[PBE0-D3(BJ)/SMD//B3LYP-D4] Si(SiH3)2F-SiH3 + CH3CO3H reaction (aqueous Si-Si oxidation, cluster model of Si), 3 more waters included explicitly, 1 mol dm⁻³ etchant, oxidation proceeds stepwise (remark: this method missed its lab check; the change with temperature is unreliable): common logarithm of the transition-state theory (TST) rate per bond per second in 1 molar etchant at 80 °C = 1.1
[r2SCAN+rVV10] 4H-SiC(0001), with one H on each top Si atom, after adsorbing 2.0 H per nm², removal of one surface atom as CH4(g), 0.98 nm^2 surface supercell (remark: not checked against measurements; a rebuilt layer, which a real surface needn't reach; an upper bound; on the hexagonally stacked one of this polytype's two terraces): energy cost of removal at the easiest site found, with any ligands abstracted from the surface = 3.34 eV
[r2SCAN+rVV10//rev-vdW-DF2] SiBrN(CH3)2* → N(CH3)2* + SiBr* on Si-terminated TaSi2(10-12) (remark: not checked against measurements): reaction energy with each species adsorbed separately = -0.27 eV
[HSE06 on r2SCAN+rVV10 geometries] polar orthorhombic (Pca21) ZrO2 with Sr on 3.12% of the cation sites and compensating vacancies on 1.56% of the O sites, (001) film at -3% biaxial strain, one quasi-random Zr31SrO63 cell, lowest unconstrained path found for polarization reversal in 32 formula units: calculated bandgap (at the transition state) = 5.24 eV
[CCSD(T)//ωB97X-D3(BJ)] gas-phase dissociative electron attachment e⁻ + SiH(NHtBu) → Si(NHtBu)⁻ + H (remark: not checked against measurements; a ground state's spin is unsure): thermochemical threshold E_th(0 K) = 3.14 eV
[RPBE ΔSCF on r2SCAN+rVV10 geometries] Mo(110), with half a layer of O in threefold hollows (2×1), O atom (bonded to H and C; donating an H bond to O) of intact adsorbed HCOOH, coverage 0.89 per nm² (remark: not checked against measurements; at best metastable, as a reacted form is lower): O 1s core-electron binding energy shift (ΔCEBE) from the O with bonded neighbours H and C in HCOOH vapour, once the pre-adsorption work function is added to the surface value = -2.55 eV
[r2SCAN+rVV10] HfO2 (amorphous, surface OH: 6.7 nm⁻²), band of the O-H stretch of hydrogen-bonded OH bonded to two Hf (the lower in wavenumber of 2 such; one mode per cell), supercell cross-section 1.2 nm² (remark: one small patch, and a learned potential made the glass): average length of the bonds undergoing the stretching vibration = 1.026 Å, Cartesian interatomic force constant along the bond = 23.5 eV/Å², H-bond contact distance between H and O = 1.45 Å
[PBEsol] Mo adatom on Ti(0001), adsorption only, no surface reaction (remark: the same calculation in r2SCAN+rVV10 missed its lab check; includes a change of the slab's own moment; the program warned about an electronic state; the slab's magnetism may be an artefact): adatom binding energy E_b, free-atom reference (positive = bound) = 5.60 eV
[r2SCAN-D4/SMD//B3LYP-D4] Si(NH2)(NHSiH3)3 + H2O → SiH3(NH2) + Si(OH)(NH2)(NHSiH3)2 (in water), non-ionized species at 1 mol·L⁻¹ in pure water, solvent not modeled explicitly (remark: checked against only a few measurements): G(products) − G(reactants) at 25 °C = -42.6 kJ mol⁻¹
[ωB97M-V/SMD//B3LYP-D4] first transition state for Si-N bond cleavage in the silicon nitride cluster model Si(NH2)3-NHSi(OH)3 by H3PO4 in water, 3 further explicit waters, etchant at 1 mol/L, associative path; at this point: Si-O forms and H transfer: WBI(Si–N_leaving) = 0.77, IAO-derived charge of the silicon center = 1.75 e, leaving N atom charge (IAO) = -1.21 e, Si-O WBO (bond being formed) = 0.22
[r2SCAN+rVV10] Sn on S's site in free-standing monolayer 2H-MoS2 (remark: a lower bound, as the guest's own compounds aren't counted; not checked against measurements): zero-charge defect formation energy, molybdenum-rich growth conditions, α phase of tin as reference = 1.60 eV, zero-charge defect formation energy, sulfur-rich growth conditions, α phase of tin as reference = 2.99 eV
[r2SCAN+rVV10] a 6-atom Ag cluster on Cu(100), lowest flat-lying form: d_min(Ag-Ag) in the cluster = 2.74 Å, shortest distance to a surface Cu atom = 2.54 Å, cluster net charge from Bader analysis = -0.38 e, Hirshfeld-partitioned net spin moment on the supported cluster = 0.0 μ_B, E_adh, frozen free-cluster reference (positive = bound) = 10.54 eV